We ran rev-vdW-DF2 on HCHO adsorbed on Ru(0001) precovered with 9.8 CO per nm² (1.02 nm² cell) (remark: this method missed its lab check on clean surfaces) and found that its adsorption energy (negative if bound) is -1.13 eV and its change in adsorption energy from the clean surface (positive if weaker) is 0.26 eV.

When the N2H4 adsorbate on Ir(111) precovered with ethylcyclopentadienyl at an areal density of 1.2 nm⁻² (A = 1.61 nm²) is calculated with optB88-vdW//rev-vdW-DF2 (remark: the same calculation in rev-vdW-DF2 missed its lab check on clean surfaces), the adsorption energy (negative if bound) is -1.39 eV.